Calculated properties

* FeB-type TiB(001)/tetragonal Y₂BiO₂(001) junction: r2SCAN+rVV10 work of separation 2.35 J/m², minimum distance across the interface d_min 2.39 angstrom, work function difference (TiB minus Y₂BiO₂) -1.21 eV
* P63/mmc Dy(0001) on P63/mmc Zr2N2S(0001): r2SCAN+rVV10 (remark: this method failed a lab check: work of separation) work of separation 3.61 J/m²
* double perovskite Ca₃WO₆(101̄)/cubic SrF₂(110) junction: r2SCAN+rVV10 work of separation 1.24 J/m², minimum distance across the interface d_min 2.21 angstrom, interfacial dipole 1.22 eV
* tetragonal MoO₂(100)/hexagonal GaN(101̄0) junction: r2SCAN+rVV10 (remark: this method failed a lab check: work of separation) work of separation 0.810 J/m²
* rhombohedral Ni₃S₂(101̄1)/orthorhombic ThS₂(100) junction: r2SCAN+rVV10 (remark: this method failed a lab check: work of separation) work of separation 1.01 J/m²
* polar orthorhombic hafnia-structured ZrO₂(210) covered by Ir(111): r2SCAN+rVV10 (remark: this method failed a lab check: a work of adhesion's change between two substrates) work of separation 1.25 J/m², effective work of adhesion min(W_sep, 2γ_metal) 1.25 J/m², contact angle θ 125 deg
* P4/nmm LaOF(001) on Pm-3m SrTiO3(100): r2SCAN+rVV10 work of separation 2.00 J/m², minimum distance across the interface d_min 1.96 angstrom, interfacial dipole 0.160 eV
* hexagonal Zr(101̄0)/zircon-type ThSiO₄(110) junction: r2SCAN+rVV10 (remark: this method failed a lab check: work of separation) work of separation 1.88 J/m²